Task: estimate the DFT-PBE result for the (0 1 0) Sn2MgO3 surface [P21/m] (6.0 Å film).
Answer: surface energy 0.48 J m-2

Task: estimate the DFT (LDA) result for a (11-20) film of Al2CTe (about 7 Å thick (on the ordered crystal's own axes)).
Answer: calculated band gap 0.75 eV

Task: estimate the PBE+D3(BJ) result for the (11-20) GaTlZnO4 surface [R3m] (8.5 Å film).
Answer: IP 5.95 eV

Task: estimate the DFT (LDA) result for Ta4NbC5 [R-3m].
Answer: density of states N(E) averaged over approximately E_F ± 0.4 eV 0.338 states/eV per atom

Q: What does DFT-PBEsol give for VTlO3 [R-3]?
A: The average volume per atom is 24.1 Å³ per atom.

Task: estimate the DFT-PBE result for the (110) surface of TaAl [P4/mmm] (7.9 Å film).
Answer: work function φ 4.11 eV

Q: What does optB88-vdW give for the (10-10) surface of HfReSi [P-62m] (6.0 Å film)?
A: The work function φ is 4.49 eV.

Q: What does hybrid DFT (HSE06) give for the (1 1 0) chalcopyrite SnZnAs2 surface (4.1 Å film)?
A: The electron affinity (EA) is 4.00 eV.

Task: estimate the DFT (r2SCAN) result for a Sr_Ca center in Pd2CaGe2 [I4/mmm] (1 in 5).
Answer: unit-cell edge length a 4.320 Å, unit-cell edge length c 10.18 Å, ⟨d_NN⟩ (dopant site, 16-fold coordination) 3.336 Å and ΔV_atom/V_atom 1.209 %

Q: What does DFT (LDA) give for the (1 1 0) zincblende GaAs surface [F-43m] (16.3 Å film)?
A: The calculated E_g^dir is 0.895 eV.
Measurements on bulk GaAs (F-43m) find a band gap of 1.42 eV (298 K, direct).

Q: What does DFT (LDA) give for a sheet of PtSnS3Se [Pm] (2 layers)?
A: The directionally averaged hole effective mass (harmonic mean) is 0.729 m_e.

Q: What does DFT-PBE give for the (100) surface of MnP-type NiSi [Pnma] (7.8 Å film)?
A: The work function φ is 4.84 eV.
In the lab, NiSi (Pnma) shows a work function of 4.82 eV.

Task: estimate the DFT (r2SCAN) result for a Bi_Ge center (next to 5 Ge and 5 W) in WGeSi [Amm2] (1 in 8).
Answer: substitutional energy 2.99 eV

Q: What does DFT (r2SCAN) give for ilmenite-type SnMgO3?
A: The crystallographic density D_x is 5.623 g/cm³, the avg. NN distance r_NN is 2.040 Å, the unit-cell edge length a is 5.267 Å, the unit-cell edge length c is 14.09 Å and the average distance from Mg to its 6 nearest neighbors is 2.122 Å.
In experiments on it, a = 5.25, c = 14.09 Å (ilmenite, X-ray diffraction).

Task: estimate the DFT-PBEsol result for Ge substituting for Sb (next to 2 Se and 4 Te) in Sb4SeTe5 [P-1] (1 in 12).
Answer: calculated electronic gap between occupied and empty levels 0.000 eV

Task: estimate the DFT-PBEsol result for the (11-20) 2H-InAs surface (12.9 Å film).
Answer: avg. NN distance r_NN 2.617 Å, slab thickness between the outermost nuclei 11.22 Å and shortest interatomic distance d_min 2.594 Å